Simulation summary

Within PBE0-D3(BJ)/SMD//B3LYP-D4, the Si(GeH$_3$)(OH)$_2$-GeH$_3$ + HO$_2$⁻ reaction in aqueous solution (Si–Ge bond oxidation, SiGe cluster model) (multistep oxidation, 1 extra explicit water, 1 M etchant) (remark: this method missed its lab check; with so few waters the barrier may be far off; ωB97M-V's barriers for Ge and SiGe are far above those from measured etch rates) is found to have a Δ‡G at 25 °C (greatest increase from the reactants or any preceding local minimum) of 35.2 kJ mol⁻¹ and a log10 k (Eyring, per bond, k in s⁻¹, 25 °C, 1 M etchant) of 6.6.